Simulation summary

gas-phase dissociation SnMe2Br → SnMeBr + CH3 by B2GP-PLYP-D3(BJ)//ωB97X-D3(BJ) (remark: not checked against measurements) → energy required to break the bond at T = 0 K 1.28 eV
gas-phase dissociation Ga(OMe) → Ga + OCH3 by ωB97M-V//ωB97X-D3(BJ) (remark: not checked against measurements) → energy required to break the bond at T = 0 K 4.02 eV
gas-phase dissociation Et2S → CH3CH2S + C2H5, parent molecule: diethyl sulfide by PBE0-D3(BJ)//ωB97X-D3(BJ) (remark: not checked against measurements) → energy required to break the bond at T = 0 K 2.95 eV
gas-phase diatomic CdF dissociating to Cd + F by r²SCAN-D4//ωB97X-D3(BJ) (remark: not checked against measurements) → energy required to break the bond at T = 0 K 2.73 eV